crystal & space group & case & theory & remark & zero-phonon transition energy for hole capture by the q = +1 defect [eV] & relaxation energy E$_{rel}$ (hole capture, initial charge +1) [eV] & ⟨ħω⟩ (h⁺ capture, initial q = +1) [meV] & lower-bound Huang-Rhys factor for capture of a hole by the defect with charge +1 & classical activation barrier to radiationless hole capture at a centre of charge +1 [eV] & peak emission energy E$_{em}$ for hole capture at charge +1 (if radiative) [eV] \\
\hline
inverse spinel magnesium gallium oxide & P4$_1$22 & O vacancy (V$_{O}$), Wyckoff position 8d at (0.01, 0.26, 0.75) & r²SCAN with HSE06 band edges & further charges may be stable & 2.81 & 1.55 & 43 & 35.7 & 0.26 & 1.27 \\